Computed values

An N atom (bonded to 2 C) of gaseous N-methylmethanimine (MeNCH2) (isolated molecule) was studied in r2SCAN ΔSCF on r2SCAN+rVV10 geometries, where its N 1s binding energy (referenced to the vacuum level, calibrated to one measured line) equals 405.16 eV, its N 1s CLS relative to N coordinated to 3 H in an isolated NH3 molecule equals -0.36 eV, its initial-state contribution to the nitrogen 1s chemical shift from nitrogen with 3 bonded hydrogen neighbours in NH3 vapour equals 0.70 eV and its final-state effect on the N 1s core-electron binding energy shift from N bonded to 3 H in gaseous NH3 equals -1.06 eV.